compound & theory & remark & result \\
\hline
Fe68Nb9B23 glass & r2SCAN meta-GGA & a learned potential made the glass & harmonic lattice specific heat CV at 100 K 0.219 J/g·K; harmonic lattice specific heat CV at 150 K 0.313 J/g·K; harmonic lattice specific heat CV at 200 K 0.372 J/g·K; harmonic lattice specific heat CV at 250 K 0.409 J/g·K; harmonic lattice specific heat CV at 300 K 0.434 J/g·K; harmonic lattice specific heat CV at 400 K 0.464 J/g·K \\
amorphous Ge27As12Se61 & r²SCAN with HSE06's shift & a learned potential made the glass & n(1550 nm) 2.680 \\